- reactant complex of the protolysis reaction Ti(CH3CH(CH3)O)4 + N2H4 → Ti(CH3CH(CH3)O)3(NH2NH) + CH3CH(CH3)OH in the gas phase, singlet: ωB97X-D3(BJ) Ti-O distance (bond that the reaction breaks) 1.84 Å, Ti-O Mayer bond order (bond that the reaction breaks) 0.89, H-N distance (bond that the reaction breaks) 1.02 Å, H-N Mayer bond order (bond that the reaction breaks) 0.97, Ti-N distance (bond that the reaction forms) 2.35 Å, Ti-N Mayer bond order (bond that the reaction forms) 0.38